First-principles data

NaHoGe₂Te₄ (space group No. 55) was studied in HSE (remark: 4f levels left out), where its computed band gap equals 1.2 eV.